trigonal HgCsBr3 (P3121, #152) by r2SCAN+rVV10 -> m_e* 0.51 mₑ
monoclinic C14H11N3O4 (P21, #4) by r2SCAN+rVV10 -> m_e* 5.70 mₑ
orthorhombic Sr6CoC2N7 (P21212, #18) by r2SCAN -> m_e* 1.10 mₑ
clinopyroxene ScNaGe2O6 by r2SCAN -> m_e* 0.50 mₑ